Compound  Symmetry  System  Method  Remark  Result
WC-type niobium nitride  No. 187  at 2.5 GPa  r2SCAN  without LO-TO splitting  ω_max(Γ) 543 cm-1
BaHfBi2 intermetallic  No. 166  +2% biaxial strain in the (0001) plane  PET-OMat-S (machine-learned potential)  -  min. optical phonon freq. at Γ (imag. as negative) 68.97 cm-1
ordered Hg0.75Zn0.25Te  No. 121  -  Stillinger-Weber (force field)  -  bulk modulus K 45 GPa
LaInSiSn  No. 47  -  r2SCAN  -  electronic DOS in a window of about ±0.2 eV centered on the Fermi energy 0.479 states/eV per atom; average electron speed at the Fermi level 7.462 10⁵ m/s; polarization-averaged intraband plasma energy 6.868 eV; direction-averaged ρλ 10.64 10⁻¹⁶ Ω m²
PbTe3  P4/mmm  on the lattice of SnTe3  HSE06  without LO-TO splitting  ω_max(Γ) 141 cm-1
ordered Ta1.5Nb2.5Pt  No. 38  +3.6% shear strain between [010] and [100]  HSE06  -  electronic DOS in a window of about ±0.2 eV centered on the Fermi energy 0.828 states/eV per atom; E_strained − E_unstrained 3.584 meV atom⁻¹; shear stress τ 1.956 GPa
lithium fluorosulfonate  No. 12  +1.5% biaxial strain in the (001) plane, other dimensions held  r2SCAN+D3(BJ)  -  average nearest-neighbor distance 1.541 Å; shortest F–neighbor distance in the first coordination shell 1.573 Å; longest F bond length in the first coordination shell 1.573 Å
B2NAs  No. 115  -  PBEsol  -  min. optical phonon freq. at Γ (imag. as negative) 305.2 cm-1
Ga4BSb5  No. 82  -  PET-MAD-S 1.6 (machine-learned potential)  without LO-TO splitting  ω_max(Γ) 495 cm-1
CdBeSe2 (cadmium beryllium selenide)  No. 8  -  r2SCAN  -  average distance from the Cd site to its 4 nearest neighbors 2.635 Å
ZrAuLi2 intermetallic  No. 25  -  r2SCAN  -  ρ_calc 6.846 g/cm3; average nearest-neighbor distance 2.764 Å; unit-cell parameter a 2.958 Å; b-axis length 3.446 Å; lattice constant c 7.186 Å; average distance from the Li site to its 12 nearest neighbors 2.960 Å
NaYIn2Cl6  R3  -  evGW@r2SCAN  -  calculated band gap 6.5 eV